Q: What does r²SCAN+rVV10 give for a (40-3) slab of Nb4Rh2PdSe12 in C2/m, No. 12?
A: The surface energy γ is 0.28 J/m2.

Task: estimate the DFT (r2SCAN) result for the (310) surface of Cr5B3 in I4/mcm (no spin).
Answer: work function 4.53 eV
Measurements on Cr5B3 (I4/mcm) find a work function of 2.72 eV (extrapolated to 0 K from linear high-temperature dependence).

Q: What does DFT (r2SCAN) give for Ti4CuGa5 in P4/m?
A: The net magnetic moment μ is 0.00 μ_B/atom.

Q: What does r²SCAN+DMFT at 600 K with a fixed double counting give for CoMnAs in Pnma, No. 62 (double counting: fixed, kelvin: 600)?
A: The DMFT magnetic-ion character of the band-edge states (lesser of the two edge values, 0 if there is no gap or a broad band defines it) is 0.00 %.

Task: estimate the r²SCAN+rVV10 result for a (11-20) slab of BiTeBr in P3m1, No. 156.
Answer: surface energy γ 0.51 J/m2

Q: What does r²SCAN+rVV10 give for Cd2MgTe3 in Cc, No. 9?
A: The crystal density is 5.11 g/cm³, the decomposition energy (negative if stable) is 1 meV per atom and the E_coh per atom is 2.67 eV per atom.

Q: What does DFT (r2SCAN) give for pyrite-type CdS2 in Pa-3?
A: The r2SCAN electronic dielectric constant is 6.67.

Task: estimate the DFT (r2SCAN) result for a (331) slab of SnAl2Ti5 in Fmmm, No. 69.
Answer: surface energy γ 1.85 J/m2